First-principles data

Calculations on CsAg3Te2 [P-3m1] with HSEsol yield a formation energy of -0.4 eV per atom.